Simulation summary

Ni5Si, (010)-cut slab, thickness ≈ 11 Å, Pt substituted for the outermost Ni | r²SCAN | average DOS within approximately ±0.2 eV of the Fermi level: 0.814 states/eV per atom | spin polarization near EF: -41.80 % | highest spin moment of any atom: 0.565 μB
SiSn (Pmna) | HSE06 | average DOS within approximately ±0.2 eV of the Fermi level: 0.063 states/eV per atom
MoNbS3Se (Pm), 2D form, 4 monolayers | HSE06+D3(BJ) | average DOS within approximately ±0.2 eV of the Fermi level: 0.340 states/eV per atom
Ta2WCo9 (P-3m1), (0001) surface, 6.2 Å film | PBEsol | average DOS within approximately ±0.2 eV of the Fermi level: 1.183 states/eV per atom | spin polarization near EF: -55.69 % | highest spin moment of any atom: 0.826 μB
TiZr2C2 (C2/m), (010) slab, film thickness 7.0 Å | HSE12s | average DOS within approximately ±0.2 eV of the Fermi level: 0.421 states/eV per atom
Ti2Rh3Cu, (10-10) film, about 7 Å thick ({211} on the underlying cubic axes), with Ag for the outermost Cu | HSEsol | average DOS within approximately ±0.2 eV of the Fermi level: 0.545 states/eV per atom
Zn2Ca3Ge4 (C2/m), (010) slab, film thickness 6.3 Å | HISS | average DOS within approximately ±0.2 eV of the Fermi level: 0.386 states/eV per atom
BaPdAg2In4 (R-3m), (10-10) surface, 4.0 Å film | optPBE-vdW | average DOS within approximately ±0.2 eV of the Fermi level: 0.728 states/eV per atom
InAg2, (001)-cut slab, thickness ≈ 12 Å, indexed as {0001} in the underlying hexagonal cell, Au substituted for the outermost In | HSE06 (remark: doubtful) | average DOS within approximately ±0.2 eV of the Fermi level: 0.327 states/eV per atom
ScAsTe, (010)-cut slab, thickness t ≈ 8 Å (ordered-cell indices), Bi substitution at the outermost As sites | r²SCAN | average DOS within approximately ±0.2 eV of the Fermi level: 0.764 states/eV per atom
Co2Rh3Ru (P3m1) | r²SCAN | average DOS within approximately ±0.2 eV of the Fermi level: 1.165 states/eV per atom | spin polarization near EF: -12.74 % | highest spin moment of any atom: 2.056 μB
Ti3ZrC2S2 (P3m1) | HSE06 | average DOS within approximately ±0.2 eV of the Fermi level: 0.197 states/eV per atom
GaRu2W (P4/mmm), (110) slab, film thickness 8.4 Å | LDA | average DOS within approximately ±0.2 eV of the Fermi level: 0.757 states/eV per atom
In4GeS3 (I4/mmm), (100) slab, film thickness 11.2 Å | HSE06 | average DOS within approximately ±0.2 eV of the Fermi level: 0.188 states/eV per atom
Al3Cu2CoZrSc2 (Amm2), (010) slab, film thickness 5.7 Å | HISS | average DOS within approximately ±0.2 eV of the Fermi level: 0.570 states/eV per atom
Sn4S5 (I4/m), (001) slab, film thickness 8.3 Å | PBEsol | average DOS within approximately ±0.2 eV of the Fermi level: 0.458 states/eV per atom
NbVO4 (Pbcn), (010) slab, film thickness 17.2 Å | r²SCAN | average DOS within approximately ±0.2 eV of the Fermi level: 0.150 states/eV per atom | spin polarization near EF: 100 % | highest spin moment of any atom: 1.552 μB
AlLa3Mg, (001)-cut slab, approximately 11 Å in thickness, {110}-oriented in the parent tetragonal frame, samarium in place of the outermost lanthanum | PBEsol | average DOS within approximately ±0.2 eV of the Fermi level: 2.785 states/eV per atom | spin polarization near EF: 65.27 % | highest spin moment of any atom: 5.856 μB
PtNi3Al4 (I4/mmm), (100) surface, 6.2 Å film | BEEF-vdW (remark: doubtful) | average DOS within approximately ±0.2 eV of the Fermi level: 0.447 states/eV per atom
Mo3TaTi (Fmm2) | N12 | average DOS within approximately ±0.2 eV of the Fermi level: 0.964 states/eV per atom
B19 PtNb | r²SCAN | average DOS within approximately ±0.2 eV of the Fermi level: 0.823 states/eV per atom | mean carrier speed at the Fermi energy: 4.228 10⁵ m/s
HfPd4Zn5 (P4/mmm) | r²SCAN | average DOS within approximately ±0.2 eV of the Fermi level: 0.381 states/eV per atom
Ca3Ni2Ga3 (C2/m) | r²SCAN | average DOS within approximately ±0.2 eV of the Fermi level: 0.476 states/eV per atom
GaSc3, (10-10)-cut slab, thickness ≈ 11 Å, Mg substituted for the outermost Sc | HSE06 | average DOS within approximately ±0.2 eV of the Fermi level: 0.604 states/eV per atom